Computed values

DFT-PBE run on wurtzite InAs in P63mc, (10-10) surface, 14.9 Å film finished: ionization energy = 4.82 eV; vs experiment: InAs (F-43m): ionisation energy = 5.3 eV (photoemission threshold)
DFT-PBE run on PdTiGe in No. 189, (10-10) face, 13.2 Å film (remark: doubtful: it includes the strain energy of another functional's geometry) finished: surface energy = 1.50 J/m2
DFT-PBEsol run on AlCo2Ta in No. 123, Cu replacing Co (CuCo), 25% Cu finished: density of states within about 0.4 eV of the Fermi level = 0.730 states/eV per atom, spin polarisation near the Fermi level = -0.67 %, net spin moment of the cell = 0.172 μB, largest spin moment on one atom = 0.123 μB
DFT-PBEsol run on ordered Ga0.5Al0.5As in No. 156, Sn replacing Al (SnAl) (site 2 of 2), 1 in 8 finished: calculated gap between filled and empty levels = 0.000 eV
r2SCAN+D3(BJ) run on CuBiSeO in No. 129, Br replacing Se (BrSe), 1 in 8 (remark: doubtful: it includes the strain energy of another functional's geometry) finished: substitution energy = 0.41 eV
PET-OMat-S+D3(BJ) (machine-learned potential) run on ordered Hf0.25Zr0.75Se2 in No. 164 finished: volume = 24.4 Å³/atom
DFT (r2SCAN) run on marcasite-type RuP2 in Pnnm, neutral Ru vacancy, 24-atom cell, P-rich finished: defect formation energy = 2.72 eV
BKS (force field) run on SiO2 in No. 33, (0 1 0) face, 10.7 Å film (remark: doubtful) finished: surface energy = 2.79 J/m2; vs experiment: SiO2 (amorphous): mean surface energy = 0.259 J/m² (296 K, surface in air, HF solution calorimetry)
DFT (r2SCAN) run on CuNiCo in No. 107, (1 0 0) face, 3.7 Å film finished: work function = 4.27 eV
HSEsol run on TiO2(B) in No. 12 finished: calculated band gap = 4.36 eV; vs experiment: band gap = 3.0 eV (TiO2 (B), n-type)
RPBE run on 4H-Ge, neutral monovacancy (VGe) (site 2 of 2), 32-atom cell, from the pure elements (remark: doubtful: it includes the strain energy of another functional's geometry) finished: defect formation energy = 1.95 eV
DFT-PBEsol run on 2H-AlCuO2, neutral Cu-on-Al antisite defect (CuAl), 32-atom cell finished: mean outward shift of the defect site's first shell of neighbours = 0.083 Å, largest shift of a host atom = 0.083 Å